compound; system; functional; remark; surface-normal component of the infrared intensity per cell [km/mol]
(101)-oriented alpha-cristobalite SiO2 with 4.9 Q3 Si-OH surface sites per nm²; "band of the Si-O stretch of O bonded to Ga and Si (mixed with the Ga-O stretch of O bonded to Ga and Si; one mode per cell) at the reacting site before the step Ga-O-H* + HfCl4 → Ga-O-HfCl3* + HCl (earlier: GaMe3 binds at O-H and loses Me as CH4, then H2O replaces the grafted group's Me with OH, releasing CH4 (twice)), 1.6 nm² cell"; rev-vdW-DF2; not checked against measurements; 160